DFT results

Within DFT-r2SCAN, an In atom (bonded to 7 O; 3.23 Å from the defect) at interstitial H (charge +1; as a hydroxyl; nearest metals Ga at 2.3 Å, Ga at 2.3 Å, Ga at 2.5 Å, Ga at 2.9 Å and In at 3.2 Å) in amorphous indium-gallium oxide (1:1 In:Ga) (remark: such values missed their lab check, which had only other elements; a learned potential made the glass) is found to have a ¹¹⁵In quadrupolar coupling constant C_Q of -229 MHz and an electric-field-gradient (EFG) asymmetry η of 0.32.